First-principles data

With HSE06 + spin-orbit coupling, we obtain for P-doped a-Ti$_{0.50}$(Si,Ge)0.50/Si$_{0.5}$Ge$_{0.5}$ contact sample 12 (dopant on Si site 2, plane 2, coordination: 2 Ge + 2 Si) a segregation energy E$_{seg}$ from the bulk of -0.68 eV and a change in electron barrier height (ΔΦ$_B$,n) of -0.680 eV.